CeAl(110) (Cmcm), 20.2 Å thick film by GGA-PBEsol => work function 3.0 eV
Hf$_{2}$Ni$_{4}$ZnIn(10$\bar{1}$0) (P$\bar{3}$m1), 7.2 Å thick film by r2SCAN meta-GGA => work function 4.0 eV
HfZrN$_{2}$(001) (Pmmn), 16.3 Å thick film by r2SCAN meta-GGA => work function 3.6 eV
Ba$_{3}$Pb$_{5}$(100) (Cmcm), 11.1 Å thick film by r2SCAN+SOC => work function 2.3 eV
MnFe$_{3}$PtNi$_{3}$(010) (Imm2), 9.0 Å thick film by GGA-PBEsol => work function 4.7 eV
ThIrBi(110) (F$\bar{4}$3m), 7.2 Å thick film by r2SCAN meta-GGA (remark: doubtful) => work function 3.6 eV
PtPd$_{2}$Ge$_{4}$(11$\bar{2}$0) (R$\bar{3}$m), 9.8 Å thick film by HSE06 hybrid DFT => work function 4.7 eV
LaAuAs, slab model of the (11$\bar{2}$0) surface, around 9 Å in thickness, indices relative to the ordered structure's axes, outermost Au exchanged for Cu by WC => work function 2.9 eV
Ba2MgAu6Si (R-3m), (11-20) surface, 10.1 Å film by GGA-PBEsol => work function 4.0 eV
Sc3Se, (001) film, about 8 Å thick, with In for the outermost Sc by HSE06 hybrid DFT => work function 3.8 eV
La$_{6}$RhSn$_{2}$(10$\bar{1}$0) (P$\bar{6}$2m), 22.0 Å thick film by r2SCAN+D3(BJ)-ATM+SOC => work function 2.5 eV
La$_{2}$PdO$_{2}$(100) (I4/mmm), 5.9 Å thick film by vdW-DF2 => work function 3.2 eV